According to DFT-PBEsol, the (110) surface of Zr4N in Cmce (8.4 Å film) has a calculated E_g of 0.00 eV.
At the hybrid DFT (HSE06) level, the (111) bcc sodium surface (film thickness 4.8 Å) (remark: doubtful) shows an electronic density of states near the Fermi level (within about 0.2 eV) of 0.499 states/eV per atom.
According to DFT (r2SCAN), substitutional Ti on the Al site in CaTi2O4-type magnesium aluminum oxide (sublattice concentration 1/12) has a calculated energy gap between occupied and unoccupied states of 1.230 eV.
At the GLLB-SC level, monoclinic Mg₆SSe₅ in C2/m shows a calculated E_g of 4.10 eV.
At the DFT (r2SCAN) level, a neutral interstitial N atom in D019 Ir₃W (24-atom host supercell, Ir-rich regime) shows an energy of formation of 3.27 eV.
At the DFT-PBEsol level, the (110) tetragonal ordered HgS₀.₅Te₀.₅ surface in I4̄2d (film thickness 6.6 Å) shows a specific surface energy of 0.22 J m-2.
According to DFT-PBEsol, trigonal Bi₂PdZr₆ in P31m has an electronic density of states near the Fermi level (within about 0.4 eV) of 0.769 states/eV per atom.
At the PET-OMat-S (machine-learned potential) level, substitutional vanadium on the Cd site in tetragonal cadmium silicon phosphide (CdSiP₂) in I4̄2d (sublattice concentration 1/10) shows a substitution energy of 0.76 eV.
According to rev-vdW-DF2, Ge2SSe in Pmn21 has a bulk modulus of 30 GPa.
According to r2SCAN+D3(BJ)+SOC, the (100) tetragonal GaRhZr₄ surface in I422 (film thickness 13.3 Å) (remark: doubtful: it includes the strain energy of another functional's geometry) has a specific surface energy of 2.26 J m-2.
At the DFT-PBEsol level, monoclinic CoPdY₄ in C2/c shows an electronic density of states near the Fermi level (within about 0.4 eV) of 1.129 states/eV per atom.
At the optB86b-vdW level, substitutional Al on the Zn site in antiperovskite CNi₃Zn (sublattice concentration 1/8) shows an electronic density of states near the Fermi level (within about 0.4 eV) of 0.669 states/eV per atom.